Calculated properties

the gas-phase reaction CoCp(CO) + Si(OH)(NH2)3 → CoH(OSi(NH2)3)Cp(CO) (second reactant: a molecular model of a silanol on nitride; surface modeled: silicon nitride) was studied in PW6B95-D3(BJ)//ωB97X-D3(BJ) (remark: not checked against measurements), where its activation enthalpy ΔH‡ at 298 K for the singlet pathway from isolated reactants equals 101.8 kJ/mol.
An O atom (neighbours Ga at 1.80 Å (which has 4 O), In at 2.13 Å (6 O), In at 2.23 Å (5 O), Zn at 2.36 Å (4 O); 2.6 Å from the defect) at an O vacancy holding two H (charge 0; as two H on metals; the missing O was bonded to 2 In and 1 Zn; nearest metals In at 2.0 Å, Zn at 2.3 Å, In at 2.4 Å, Ga at 2.8 Å and Ga at 3.4 Å) in amorphous mixed oxide of indium, gallium and zinc in the atomic proportions 3:2:1 was studied in HSE06 on r²SCAN geometries (remark: such values missed their lab check; a learned potential made the glass), where its ¹⁷O NMR quadrupolar coupling parameter C_Q equals -3.68 MHz and its EFG tensor asymmetry equals 0.74.
Interstitial C next to interstitial H in diamond cubic Si [Fd-3m] (charge -1, C1 symmetry, atom: the defect's H, with 1 C as neighbours) was studied in DFT-r2SCAN, where its largest wavenumber from the one-atom partial Hessian (rest of the lattice frozen) equals 2820 1/cm, its Einstein wavenumber along the intermediate principal axis (all other atoms fixed) equals 1050 1/cm and its lowest principal Einstein frequency of the atom with the rest of the lattice held fixed equals 925 1/cm.
Within r²SCAN+rVV10, Y adatom on free-standing 1L 1H-MoS2 with a V_Mo + 3V_S defect complex of adjacent sites, cut from the upper face (remark: this method missed its lab check) is found to have a binding strength at the deepest site, measured from the isolated atom (positive if bound) of 6.76 eV, a ΔETS for atom permeation, referenced to the gas-phase atom of -6.07 eV, an adsorption energy at the most stable site relative to bulk Y, negative if more stable than the bulk of -2.43 eV, an energy change on moving one Y atom from the bulk to the transition state for crossing the sheet of -1.74 eV, an energy relative to an adatom on the pristine sheet at its deepest site of -4.12 eV and a transition-state energy of through-layer migration, adatom on the pristine layer as reference of -3.43 eV.